DFT (PBEsol) gives Sn2Pt2S3Se3Te2 (Pm) a mean bond length at the Pt site for 6-fold coordination of 2.524 angstrom and a mean bond length at the Sn site for 6-fold coordination of 2.713 angstrom. DFT (PBEsol) gives LaZn<sub>2</sub>Pt<sub>3</sub> (Cmmm) a mean bond length at the Pt site for 6-fold coordination of 2.671 angstrom. PBE+D3(BJ) predicts that TiPtTe4 (C2/m) has a mean bond length at the Pt site for 6-fold coordination of 2.723 angstrom and a mean bond length at the Ti site for 6-fold coordination of 2.749 angstrom.